Task: estimate the PBEsol result for AgAuIn2Ni [No. 156].
Answer: formation energy from the elements -0.1 eV atom⁻¹

Task: estimate the GAM result for AsP5Y6 [No. 12] (remark: doubtful: it includes the strain energy of another functional's geometry).
Answer: formation energy from the elements -1.0 eV atom⁻¹

Task: estimate the PET-OMat-S (machine-learned potential) result for N4Zr3 [No. 166].
Answer: formation energy from the elements -1.6 eV atom⁻¹

Task: estimate the MS2 result for Co3IrNb4Pb4 [No. 215].
Answer: formation energy from the elements 0.0 eV atom⁻¹

Task: estimate the PBEsol result for Mg3OSi [No. 74].
Answer: formation energy from the elements -1.1 eV atom⁻¹

Q: What does HSE06 give for Ag2S8TiY2Zr [No. 12]?
A: The formation energy from the elements is -1.5 eV atom⁻¹.

Q: What does PBEsol give for Pt9Ag5Au [Cm]?
A: The formation energy from the elements is 0.0 eV atom⁻¹.

Q: What does HSE06 give for CoFe3 [No. 129] (remark: doubtful: it includes the strain energy of another functional's geometry)?
A: The formation energy from the elements is -0.2 eV atom⁻¹.

Task: estimate the mBEEF result for BaO3Pd [No. 186] (remark: doubtful: it includes the strain energy of another functional's geometry).
Answer: formation energy from the elements -1.8 eV atom⁻¹

Q: What does optB86b-vdW give for SrTa4O11 [P6322] (remark: doubtful: it includes the strain energy of another functional's geometry)?
A: The formation energy from the elements is -3.2 eV atom⁻¹.

Task: estimate the PET-OMAD-S (machine-learned potential) result for SnV5 [No. 65].
Answer: formation energy from the elements -0.1 eV atom⁻¹

Q: What does PET-OMAD-S (machine-learned potential) give for AsBrClPSr4 [No. 10]?
A: The formation energy from the elements is -1.7 eV atom⁻¹.

Task: estimate the MACE-MPA-0 (machine-learned potential) result for Co3Ni [No. 59].
Answer: formation energy from the elements 0.0 eV atom⁻¹

Task: estimate the r²SCAN-L result for As3Y2Zr [No. 139] (remark: doubtful: it includes the strain energy of another functional's geometry).
Answer: formation energy from the elements -1.5 eV atom⁻¹

Q: What does PBEsol give for HgZn4SeTe4 [Cm]?
A: The formation energy from the elements is -0.4 eV atom⁻¹.

Task: estimate the PBEsol result for Hf4Te3Se [C2].
Answer: formation energy from the elements -0.8 eV atom⁻¹

Task: estimate the HSE06 result for InAl4PAs4 [Cm].
Answer: formation energy from the elements -0.6 eV atom⁻¹

Task: estimate the r2SCAN result for Pt3W [No. 59].
Answer: formation energy from the elements -0.3 eV atom⁻¹

Q: What does HSE06 give for Ag8Ca3Ge6Sc2Sr [No. 42] (remark: doubtful: it includes the strain energy of another functional's geometry)?
A: The formation energy from the elements is -0.3 eV atom⁻¹.

Task: estimate the PBEsol result for Ag2LaZn [No. 166].
Answer: formation energy from the elements -0.2 eV atom⁻¹

Task: estimate the r2SCAN result for Nb3O14Sr4Ta [No. 38].
Answer: formation energy from the elements -3.3 eV atom⁻¹

Q: What does PBEsol give for GeMoZr [No. 62]?
A: The formation energy from the elements is -0.7 eV atom⁻¹.

Task: estimate the HSE06 result for SiTaZr [No. 129] (remark: doubtful: it includes the strain energy of another functional's geometry).
Answer: formation energy from the elements -0.8 eV atom⁻¹

Q: What does r²SCAN+SOC give for Hf5In [P4/mmm] (remark: doubtful: it includes the strain energy of another functional's geometry)?
A: The formation energy from the elements is -0.1 eV atom⁻¹.